When 2L-MgI₂ (antiparallel, AbC AcB → AbC BaC sliding) (stacking written from the bottom layer up, anion sites capitalized) is calculated with DFT-LDA (remark: not checked against measurements), the 2D elastic stiffness constant C11 of the monolayer is 33.8 N/m and the 2D elastic stiffness constant C12 of the monolayer is 8.8 N/m.
We ran DFT-LDA on a 0°-aligned GaS bilayer with one layer shifting laterally from AbbA BccB to AbbA CaaC registry (under -2% biaxial strain, stacking listed bottom to top, anions in uppercase) (remark: not checked against measurements) and found that its 2D elastic stiffness constant C11 of the monolayer is 107.0 N/m and its 2D elastic stiffness constant C12 of the monolayer is 29.1 N/m.
When a 0°-aligned GaSe bilayer with one layer shifting laterally from AbbA BccB to AbbA CaaC registry (under -4% biaxial strain, stacking listed bottom to top, anions in uppercase) is calculated with r2SCAN+rVV10 (remark: not checked against measurements), the 2D elastic stiffness constant C11 of the monolayer is 111.3 N/m and the 2D elastic stiffness constant C12 of the monolayer is 31.4 N/m.
When a bilayer of BiTeI (Te-Bi-I from the bottom) on BiTeI (I-Bi-Te from the bottom) sliding from AcB CaB to AcB AbC stacking (stacking written from the bottom layer up, anion sites capitalized) is calculated with DFT-LDA (remark: not checked against measurements), the 2D elastic stiffness constant C11 of the monolayer is 29.6 N/m and the 2D elastic stiffness constant C12 of the monolayer is 8.6 N/m.
We ran DFT-LDA on a bilayer of MoSSe (S-Mo-Se from the bottom) on MoSSe (Se-Mo-S from the bottom) sliding from AbA BcB to AbA CaC stacking (vertical pressure Pz = 4 GPa, site labels in bottom-up order, uppercase anions) (remark: not checked against measurements) and found that its 2D elastic stiffness constant C11 of the monolayer is 135.2 N/m and its 2D elastic stiffness constant C12 of the monolayer is 29.4 N/m.
We ran r2SCAN+rVV10 on a parallel bilayer of MoSi2N4 sliding from AbBcBbA BcCaCcB to AbBcBbA CaAbAaC stacking (under a vertical pressure of 4 GPa, sites lettered from the bottom, anions in capitals) (remark: not checked against measurements) and found that its 2D elastic stiffness constant C11 of the monolayer is 579.1 N/m and its 2D elastic stiffness constant C12 of the monolayer is 167.3 N/m.